Computed values

We ran PBEsol on monoclinic ordered TlBr0.8I0.2 (C2/m, monoclinic) (remark: doubtful) and found that its hole effective mass m_h* harmonically averaged over directions is 0.355 m_0. When KTaO3 (Pm-3m) is calculated with HSE06 (remark: doubtful), the hole effective mass m_h* harmonically averaged over directions is 1.397 m_0.